When the initial uptake of tetrakis(tert-butoxo)hafnium after the inhibitor pyridine (100 Pa; a layer with a one-molecule gap in each cell wherever it stays) on bare Cu(111) versus amorphous HfO2 with 6.7 OH per nm² (precursor at 10 Pa) is calculated with transition-state theory on rev-vdW-DF2//r2SCAN+rVV10 (no better than guessing on published processes) (remark: this method missed its lab check on sticking probabilities; first steps on ideal surfaces, not a film's selectivity; one patch of a glass that a learned potential made; the limits are for a further step that takes 1 s or no time; this approach missed its lab check on selectivity; uptake on Cu(111) is rough), the lower limit of the common logarithm of the Cu(111)-to-HfO$_{2}$ uptake-rate ratio at 250 °C is -7.8, the lower limit of the common logarithm of the Cu(111)-to-HfO$_{2}$ uptake-rate ratio at 350 °C is -9.4, the upper limit of the log10 uptake-rate ratio Cu(111)/HfO$_{2}$ at 250 °C is -4.9 and the upper limit of the log10 uptake-rate ratio Cu(111)/HfO$_{2}$ at 350 °C is -5.1.